DFT results

| formula | symmetry | case | theory | result |
|---|---|---|---|---|
| HfTa₂VC₃ | No. 160 | - | GGA-PBEsol | D(E) averaged from about 0.2 eV below to about 0.2 eV above EF 0.745 states/eV per atom |
| Sc4FeZn | P4/mmm | on the lattice of Ti4FeZn | r²SCAN-L | D(E) averaged from about 0.2 eV below to about 0.2 eV above EF 1.076 states/eV per atom |
| RbNdO₂ | No. 166 | - | PBEsol+SOC | D(E) averaged from about 0.2 eV below to about 0.2 eV above EF 1.175 states/eV per atom; maximum site-projected spin moment 2.801 μB; maximum absolute m_orb over all atomic sites 1.631 μB |
| Ti₃SiC | No. 221 | - | rSCAN | D(E) averaged from about 0.2 eV below to about 0.2 eV above EF 0.932 states/eV per atom |
| Fe3In | Fm-3m | - | v2-sregTM | D(E) averaged from about 0.2 eV below to about 0.2 eV above EF 1.060 states/eV per atom; average electron speed at the Fermi level 2.673 10⁵ m/s; spin polarisation of the electronic states near the Fermi level -62.17 %; maximum site-projected spin moment 2.478 μB |
| FeRh₃Al₂ | No. 123 | - | EV93 | D(E) averaged from about 0.2 eV below to about 0.2 eV above EF 0.496 states/eV per atom; spin polarisation of the electronic states near the Fermi level -64.59 %; maximum site-projected spin moment 3.209 μB; magnetocrystalline anisotropy energy (positive for an easy axis) -0.009 meV/atom; K_MCA (> 0 for an easy axis) -0.113 MJ/m³; μ_orb of the most magnetic element 0.047 μB |
| Ru₈Ga | No. 139 | - | GAM | D(E) averaged from about 0.2 eV below to about 0.2 eV above EF 0.930 states/eV per atom |
| Mo₂Ni₇ | No. 12 | - | BLYP | D(E) averaged from about 0.2 eV below to about 0.2 eV above EF 0.937 states/eV per atom |
| Ge₂Te₃ | No. 162 | +0.5% uniaxial strain along [0001] | r²SCAN+rVV10 | D(E) averaged from about 0.2 eV below to about 0.2 eV above EF 0.363 states/eV per atom; strain energy 0.061 meV/atom; longitudinal stress in uniaxial tension (+) or compression (−) 0.136 GPa |
| BaTi2GaO6 | Cm | - | AM05 | D(E) averaged from about 0.2 eV below to about 0.2 eV above EF 0.325 states/eV per atom; spin polarisation of the electronic states near the Fermi level 57.63 %; maximum site-projected spin moment 0.522 μB |
| Al₅NAs₂Bi₂ | No. 160 | on the lattice of Al5NAs2Sb2 | r2SCAN meta-GGA | D(E) averaged from about 0.2 eV below to about 0.2 eV above EF 0.163 states/eV per atom |
| ZrW2TaSi4 | C2/m | - | vdW-DF-cx | D(E) averaged from about 0.2 eV below to about 0.2 eV above EF 0.585 states/eV per atom |